crystal	symmetry	system	method	remark	result
gallium(III) nitride	-	substitutional Tc impurity at the Ga site, net magnetization 1 μB (q = +1), 0 μB (q = 0)	DD-r²SCAN	such values missed their lab check	vertical photoluminescence energy for electron capture at charge +1 0.56 eV; optical ionization energy (vertical) for electron detrapping from charge 0 1.58 eV; vertical luminescence energy for valence-band hole capture, initial defect charge 0 2.11 eV; vertical photoionisation energy for hole release from charge state +1 3.13 eV
Si	Fd$\bar{3}$m, No. 227	(100) biaxial tension, equal in-plane strains, zero out-of-plane normal stress	RPBE	not checked against measurements	biaxial σ$_{ideal}$ (true stress, first peak) 14.5 GPa; biaxial engineering strain at peak stress 16 %